First-principles data

formula; symmetry; system; theory; remark; net magnetization [μ_B/atom]; measured
MnKSbI6; P312, No. 149; (11-20) face, 3.8 Å thick; HISS; -; 0.6; -
Ni3Pt2Fe2; C2/m, No. 12; (100) face, 4.1 Å thick; BEEF-vdW; -; 1.3; -
Ni4PdMn; P-1, No. 2; -; PBEsol; -; 1.0; -
FeMn3B4; Pm, No. 6; -; HSE06; -; 1.4; -
Mn3Ge; Fm-3m, No. 225; -; r2SCAN; doubtful: the cells may be in different spin or electronic states, so their differences needn't come from the stated change; 1.8; Mn3Ge (D0_22, I4/mmm): saturation moment per atom = 0.23 μB (298 K, composition Mn3.4Ge)
NiPd3; I4/mmm, No. 139; (100) face, 3.8 Å thick; MS1; -; 0.5; -
Fe2LuSi2; I4/mmm, No. 139; (100) face, 7.7 Å thick; HSE12s; -; 1.1; -
Al3Ti4; -; (0001) thin film, approximately 11 Å thick, with In on the outermost Al sites; r2SCAN; -; 0.3; -